First-principles data

According to r²SCAN+rVV10, Sr3Ag2Au3 in Cmcm has a net magnetization of 0.00 μB per atom. At the r²SCAN+rVV10 level, Zr2AlN MAX phase shows a net magnetization of 0.00 μB per atom.